Computed values

a collision-limit estimate on ωB97M(2)//PBE0-D3(BJ) gives the gas-phase reaction InCl2(Me-amd) → InCl2 + Me-amd (Me-amd: N,N'-dimethylacetamidinato) (remark: not checked against measurements) a log10 of an upper bound on the high-pressure rate constant in s⁻¹ (200 °C) of -19.0, a log10 of an upper bound on the high-pressure rate constant in s⁻¹ (300 °C) of -12.2 and a log10 of an upper bound on the high-pressure rate constant in s⁻¹ (400 °C) of -7.4.
a collision-limit estimate on CCSD(T)//PBE0-D3(BJ) predicts that the gas-phase reaction SnCl3(O2CH) → SnCl3 + O2CH (remark: not checked against measurements; a large T1 diagnostic; the program warned about an electronic state) has a log10 of an upper bound on the high-pressure rate constant in s⁻¹ (200 °C) of -20.6, a log10 of an upper bound on the high-pressure rate constant in s⁻¹ (300 °C) of -13.6 and a log10 of an upper bound on the high-pressure rate constant in s⁻¹ (400 °C) of -8.7.
a collision-limit estimate on r2SCAN-D4//PBE0-D3(BJ) gives the gas-phase reaction LaCp2Et → LaCp2 + Et (remark: not checked against measurements) a log10 of an upper bound on the high-pressure rate constant in s⁻¹ (200 °C) of -6.3, a log10 of an upper bound on the high-pressure rate constant in s⁻¹ (300 °C) of -1.9 and a log10 of an upper bound on the high-pressure rate constant in s⁻¹ (400 °C) of 1.3.
a collision-limit estimate on PBE0-D3(BJ) predicts that the gas-phase reaction Ti(SiMe3)(OMe)3 → Ti(OMe)3 + SiMe3 (remark: not checked against measurements) has a log10 of an upper bound on the high-pressure rate constant in s⁻¹ (200 °C) of -1.1, a log10 of an upper bound on the high-pressure rate constant in s⁻¹ (300 °C) of 2.6 and a log10 of an upper bound on the high-pressure rate constant in s⁻¹ (400 °C) of 5.2.
a collision-limit estimate on ωB97M-V//PBE0-D3(BJ) gives the gas-phase reaction TiBr(OMe)3 → Ti(OMe)3 + Br (remark: not checked against measurements; unsure, as CCSD(T) disagrees) a log10 of an upper bound on the high-pressure rate constant in s⁻¹ (200 °C) of -18.8, a log10 of an upper bound on the high-pressure rate constant in s⁻¹ (300 °C) of -12.4 and a log10 of an upper bound on the high-pressure rate constant in s⁻¹ (400 °C) of -8.0.
a collision-limit estimate on CCSD(T)//PBE0-D3(BJ) predicts that the gas-phase reaction InCl3(py) → InCl3 + pyridine (py: pyridine) (remark: not checked against measurements) has a log10 of an upper bound on the high-pressure rate constant in s⁻¹ (200 °C) of 2.9.
a collision-limit estimate on CCSD(T)//PBE0-D3(BJ) gives the gas-phase reaction W(CO)5(NMe3) → W(CO)5 + NMe3 (remark: not checked against measurements) a log10 of an upper bound on the high-pressure rate constant in s⁻¹ (200 °C) of 1.1, a log10 of an upper bound on the high-pressure rate constant in s⁻¹ (300 °C) of 4.1 and a log10 of an upper bound on the high-pressure rate constant in s⁻¹ (400 °C) of 6.3.
a collision-limit estimate on PBE0-D3(BJ) gives the gas-phase reaction TiMe(OMe)3 → Ti(OMe)3 + Me (remark: not checked against measurements) a log10 of an upper bound on the high-pressure rate constant in s⁻¹ (200 °C) of -6.7, a log10 of an upper bound on the high-pressure rate constant in s⁻¹ (300 °C) of -2.3 and a log10 of an upper bound on the high-pressure rate constant in s⁻¹ (400 °C) of 0.9.
a collision-limit estimate on r2SCAN-D4//PBE0-D3(BJ) predicts that the gas-phase reaction Ta(SiH3)F4 → Ta(SiH3)F3 + F (remark: not checked against measurements) has a log10 of an upper bound on the high-pressure rate constant in s⁻¹ (200 °C) of -46.9, a log10 of an upper bound on the high-pressure rate constant in s⁻¹ (300 °C) of -35.7 and a log10 of an upper bound on the high-pressure rate constant in s⁻¹ (400 °C) of -27.7.
a collision-limit estimate on ωB97M(2)//PBE0-D3(BJ) predicts that the gas-phase reaction [GaH2Me]2 → 2 GaH2Me (remark: not checked against measurements) has a log10 of an upper bound on the high-pressure rate constant in s⁻¹ (200 °C) of 7.4, a log10 of an upper bound on the high-pressure rate constant in s⁻¹ (300 °C) of 9.3 and a log10 of an upper bound on the high-pressure rate constant in s⁻¹ (400 °C) of 10.6.
a collision-limit estimate on CCSD(T)//PBE0-D3(BJ) gives the gas-phase reaction RuBr4 → RuBr3 + Br (remark: not checked against measurements; the program warned about an electronic state) a log10 of an upper bound on the high-pressure rate constant in s⁻¹ (200 °C) of -3.4, a log10 of an upper bound on the high-pressure rate constant in s⁻¹ (300 °C) of 0.4 and a log10 of an upper bound on the high-pressure rate constant in s⁻¹ (400 °C) of 3.1.
a collision-limit estimate on CCSD(T)//PBE0-D3(BJ) predicts that the gas-phase reaction Ti(OMe)3(SMe) → Ti(OMe)3 + SMe (remark: not checked against measurements) has a log10 of an upper bound on the high-pressure rate constant in s⁻¹ (200 °C) of -12.3, a log10 of an upper bound on the high-pressure rate constant in s⁻¹ (300 °C) of -6.8 and a log10 of an upper bound on the high-pressure rate constant in s⁻¹ (400 °C) of -2.9.
a collision-limit estimate on CCSD(T)//PBE0-D3(BJ) predicts that the gas-phase reaction Ba(allyl)2 → Ba(allyl) + allyl (remark: not checked against measurements; the program warned about an electronic state) has a log10 of an upper bound on the high-pressure rate constant in s⁻¹ (400 °C) of 0.9.
a collision-limit estimate on ωB97M-V//PBE0-D3(BJ) gives the gas-phase reaction GaF3(py) → GaF3 + pyridine (py: pyridine) (remark: not checked against measurements) a log10 of an upper bound on the high-pressure rate constant in s⁻¹ (200 °C) of -0.3 and a log10 of an upper bound on the high-pressure rate constant in s⁻¹ (300 °C) of 2.9.